{"compound": "WTiMo2S8", "space_group": "P3m1", "system": "neutral S vacancy (site 2 of 8), 36-atom cell, from the pure elements", "method": "HSE06+D3(BJ)", "remark": "doubtful: it includes the strain energy of another functional's geometry", "energy of formation [eV]": 3.94}
{"compound": "monoclinic W4B3", "space_group": "No. 12", "method": "PET-OMat-S (machine-learned potential)", "Voigt–Reuss–Hill shear modulus [GPa]": 140.9, "polycrystalline Young's modulus (Hill) [GPa]": 367.9, "Poisson's ratio (Hill)": 0.305, "aggregate compressional wave velocity V_P [km/s]": 5.677, "isotropic aggregate V_S [km/s]": 3.005, "Debye temperature from elastic wave velocities [K]": 440.8}
{"compound": "MgCd2Zn3Te6", "space_group": "Pmm2", "system": "neutral Cd-on-Te antisite (site 3 of 6), 24-atom cell, from the pure elements", "method": "WC", "remark": "doubtful: it includes the strain energy of another functional's geometry", "energy of formation [eV]": 3.51}
{"compound": "pyrite-type PbO2", "system": "Sc_Pb defect, 1 in 8", "method": "r2SCAN", "remark": "doubtful", "net spin magnetic moment per cell [Bohr magnetons]": 1}
{"compound": "NbMnRu2", "space_group": "C2/m", "method": "PBEsol", "unit cell dimension a [angstrom]": 5.983, "b [angstrom]": 5.981, "unit-cell edge length c [angstrom]": 3.183, "mass per unit volume [g/cc]": 10.21, "average nearest-neighbor distance [angstrom]": 2.647, "mean Nb–neighbor distance (8 nearest neighbors) [angstrom]": 2.647}
{"compound": "monoclinic Hg6SSe5", "space_group": "No. 8", "system": "neutral Se_i defect, 24-atom cell", "method": "PBEsol", "largest atomic shift in the host crystal [angstrom]": 1.258}
{"compound": "orthorhombic Co2CuSrF8 (0 1 0)", "space_group": "No. 65", "system": "10.8 Å film", "method": "r²SCAN+rVV10", "surface energy [J m-2]": 0.51}
{"compound": "Hf2NiP", "space_group": "P21/m", "system": "(010) surface, 3.6 Å film", "method": "MS0", "work function φ [eV]": 3.64}